First-principles data

crystal, symmetry, system, method, remark, result
an N vacancy near the interface of Si3N4 on the polar faces of Al0.25Ga0.75N, -, "1.2 Å into the amorphous Si3N4 from interface 1, the metal face, (0001), of Al0.25Ga0.75N against Si3N4, total charge +2, reaction: H in the N vacancy → the vacancy + H on a nearby anion", r2SCAN + transition-state theory with a kT/h prefactor, "one path at one site in one model; a higher saddle may be missing; more than one step, with one saddle converged; not checked against measurements", "common logarithm of the forward rate coefficient in s⁻¹, with zero-point correction, at 125 °C -19.9; common logarithm of the forward rate coefficient in s⁻¹, with zero-point correction, at 400 °C -6.2"
beta-silicon nitride, No. 176, Hf incorporated on the Si sublattice, hybrid DFT (HSE06), -, "E_ZPL (hole capture, initial charge -1) 4.73 eV; structural relaxation energy after a defect of charge -1 captures a hole 1.05 eV; average vibrational quantum for hole capture by a center of charge -1 89 meV; lower bound on the electron–phonon coupling strength (Huang–Rhys S) for hole capture at defect charge -1 11.8; classical barrier ΔEb for non-radiative hole capture in the -1 charge state 3.24 eV; free-to-bound emission peak (radiative hole capture, initial q = -1) 3.68 eV"
gaseous SiH2F2, -, name: difluorosilane, ωB97M-V//ωB97X-D3(BJ), -, weight of H-centered 1s orbitals in the vertical-ionization hole orbital 56 %; weight of F-centered 2p orbitals in the vertical-ionization hole orbital 24 %; weight of Si-centered 3p orbitals in the vertical-ionization hole orbital 16 %; RMS radius of the vertically ionized orbital 1.6 Å
aluminum nitride (AlN), No. 186, "N vacancy at the threading edge (a-type) dislocation, Burgers vector 1/3⟨11-20⟩, line along [0001], glide plane (1-100), core structure: 4 ring, one defect per 10.0 Å of line", DFT (r2SCAN), this method missed its lab check in Si; may include the metastable core's own relaxation, "dislocation binding energy for a Fermi level 0.56 eV above the valence band maximum, positive if attractive 3.61 eV; dislocation binding energy for a Fermi level 3.09 eV above the valence band maximum, positive if attractive 3.15 eV"
a-HfO2 (6.7 OH/nm²), -, "tetrakis(tert-butoxo)hafnium adsorbed on a full inhibitor layer of butylphosphonic acid (bound by BuPO3H2 + OH* → PC4H10O3* + H2O; 3.3 per nm²), 1.19 nm² cell, gas at 10 Pa", transition-state theory on optB88-vdW//r2SCAN+rVV10, not checked against measurements; crowded by its periodic images; one patch of a glass that a learned potential made; with estimated vibrations, "log10 of the equilibrium fractional coverage by the intact molecule at 250 °C, ignoring reactions -4.4"
"NiSi (MnP-type), (011) twin boundary, Al on Ni site", -, one solute atom per 0.66 nm², RPBE, not checked against measurements, "effect of solute on work of separation, per solute atom, Rice-Wang (positive = cohesion-enhancing, negative = embrittling), ground-state solute site on either fracture surface -0.61 eV"
gas-phase reaction IrCp(CO)2 → Ir(CO)2 + Cp, -, -, r2SCAN-D4//PBE0-D3(BJ), not checked against measurements; spin-orbit coupling is treated only roughly, ΔH_298K of reaction 387.5 kJ mol⁻¹
Co on S's site in free-standing monolayer 2H-WS2, -, -, hybrid DFT (HSE06), -, charge state with the lowest formation energy at midgap EF 0.00 e; most positive stable charge state 1 e; minimum stable charge state -1 e
La3In4Ge, I4/mcm, r2SCAN structure, r2SCAN+SOC + Boltzmann transport with a constant mean free path, not checked against measurements, "orbital MR (B ⊥ I, Bλ = 100 T nm, three-axis average) 5.7 %; orbital MR (B ⊥ I, Bλ = 1000 T nm, three-axis average) 110 %; longitudinal Lorentz-force magnetoresistance Δρ/ρ0 (three-axis mean, B × mean free path = 100 T nm) 3.2 %; longitudinal Lorentz-force magnetoresistance Δρ/ρ0 (three-axis mean, B × mean free path = 1000 T nm) 41 %"
a-Ta2O5 (4.7 OH/nm²), -, "reaction OH* + EtOH → OEt* + H2O (EtOH = ethanol), 1.27 nm² cell, gas at 10 Pa", transition-state theory on rev-vdW-DF2//r2SCAN+rVV10, not checked against measurements; one patch of a glass that a learned potential made; the slab has a lower form, −kB d ln k_des/d(1/T) of the gaseous product at 250 °C 0.41 eV; decadic logarithm of the rate constant for release of the gaseous product from the surface in s⁻¹ at 250 °C 11.8
amorphous Ga-Zn mixed oxide with a molar Ga-to-Zn ratio of 1:5, -, "Zn atom (bonded to 3 O; to 4 O without the defect; 2.42 Å from the defect) at an O vacancy (charge 0; the missing O was bonded to 1 Ga and 2 Zn; nearest metals Ga at 1.6 Å, Zn at 1.7 Å, Zn at 2.4 Å, Zn at 2.8 Å and Zn at 2.8 Å)", LAK on r2SCAN geometries, such values missed their lab check; a learned potential made the glass, nuclear quadrupole coupling constant C_Q of ⁶⁷Zn 46.4 MHz
gaseous Ru(CO)4(NH3), -, name: amminetetracarbonylruthenium, B2GP-PLYP-D3(BJ)//ωB97X-D3(BJ), not checked against measurements, VIE 8.04 eV; ionization energy (adiabatic) 7.09 eV; vertical electron affinity 0.42 eV; adiabatic EA (anion relaxes to weakly associated fragments) 1.25 eV; vertical detachment energy (VDE) of the anion as a loosely bound fragment complex 2.71 eV
Ru, P63/mmc, "C-C pair (interstitial C), 96-site supercell, 2.45 Å apart, sharing 3 host neighbours, each C beside 6 Ru", DFT (r2SCAN), -, excess relaxation volume of the pair over the two separated defects combined -0.1 Å^3; largest displacement among the host lattice atoms 0.15 Å; C Bader charge -0.80 e; nearest C–Ru separation 1.96 Å
Re(0001) at a terrace loading of 1.0 Cl/nm², -, "etch step *ReCl2 + *Cl → ReCl3(g) (the Re is an adatom, and takes Cl from the terrace), 1.05 nm² cell", transition-state theory on rev-vdW-DF2//r2SCAN+rVV10, not checked against measurements; a higher saddle may lie on the way; the products lie above the transition state, log10 k for crossing the barrier at 25 °C (k in s⁻¹) -4.6; log10 k for crossing the barrier at 250 °C (k in s⁻¹) 3.0; log10 k for crossing the barrier at 600 °C (k in s⁻¹) 7.0
tetragonal lead titanate, -, As in an interstitial position, hybrid DFT (HSE06), a lower state may be missing; the host's gap is unsure; this method missed its lab check, trap level Et − Ev (3+/−) 2.22 eV; trap depth Ec − Et (3+/−) 0.92 eV
amorphous In-Ga-Zn oxide (In:Ga:Zn = 10:1:1), -, hydroxyl's O at an O vacancy holding two H (charge +2), HSE06 ΔSCF on r2SCAN geometries, "a learned potential made the glass; without the cell's charged background, about 0.2 eV higher per unit of positive charge", "site-averaged O 1s CLS (4 sites, site BE minus mean O BE in the defect-free film) 1.45 eV; XPS binding-energy shift of O 1s from the oxygen average in the defect-free film (lowest value among 4 sites) 1.16 eV; O 1s BE shift vs. the defect-free film's O mean (highest of 4 sites) 1.72 eV"